{"compound": "BaCo2P4O14", "space_group": "P-1", "method": "r²SCAN+U", "V/N [Å^3/atom]": 13.3}
{"compound": "Mo2YLaC3", "space_group": "Cm", "method": "r²SCAN", "V/N [Å^3/atom]": 15.9}